Calculated properties

At the PBEsol level, ordered Zr0.5Ti0.5S2 (#13) shows a lowest optical-branch frequency at the BZ center (negative for an imaginary mode) of -69.82 cm⁻¹.
According to PBEsol, Ru3Co3Ni (#160) (-1.5% uniaxial strain along [0001]) has a magnetic moment of 0.63 Bohr magnetons per atom.
At the PBEsol level, Li7BiO6 (#146) shows a density of 4.271 g/cm^3, an average nearest-neighbor distance ⟨d_NN⟩ of 1.929 Å, a lattice constant a of 5.624 Å, a unit-cell parameter c of 15.05 Å and a mean bond length between the Bi site and its 6 nearest neighbours of 2.124 Å.
According to PBE, cubic ZrO2 (#225) has an ε(0) of 48.3. Experimentally, it has a static permittivity of 27.2 (cubic).
At the PBEsol level, CsSrBr3 (#62) (-2.25% uniaxial strain along [010]) shows an electron effective mass of 0.34 m_e.
At the PBE level, c-BN (-1.2% uniaxial strain along [110]) shows a lowest optical-branch frequency at the BZ center (negative for an imaginary mode) of 1023 cm⁻¹ and an average electronic part of the relative permittivity of 4.606. When unstrained BN (zincblende, F-43m) is measured, the electronic permittivity is 4.5.
At the PBE level, CsPbBr2Cl (#123) (+1.6% biaxial strain in the (100) plane) shows a calculated band gap of 1.77 eV. As measured, unstrained CsPbBr2Cl (phase not stated) has a band gap of 2.57 eV (polycrystal).
At the PBEsol level, orthorhombic ZnSiN2 (Pna21) (+2.4% biaxial strain in the (010) plane) shows a calculated band gap of 3.09 eV.
At the PBE+D3(BJ) level, ordered WS0.25Se1.75 (#156) shows a directionally averaged hole effective mass (harmonic mean) of 0.954 m_e.
At the MACE-MPA-0+D3(BJ) (machine-learned potential) level, ordered Si0.75Ge0.25O2 (#5) shows a cell volume per atom of 14.3 Å³/atom.
According to PBEsol, Ga5PAs4 (I-4m2) has a density of 5.096 g/cm^3, an average nearest-neighbor distance ⟨d_NN⟩ of 2.426 Å, a lattice constant a of 3.975 Å, a unit-cell parameter c of 28.02 Å and a mean bond length between the Ga site and its 4 nearest neighbours of 2.432 Å.
At the PBE level, Ti3HfCP3 (#160) (-1.5% uniaxial strain along [0001]) shows an average lateral strain of 0.492 %.